DFT results

With rev-vdW-DF2, we obtain for Ti(N(CH3)2)3(NH3)Cp adsorbed on N/Ti-terminated TiN(100) a Ti–C bond length in the adsorbate of 2.61 Å.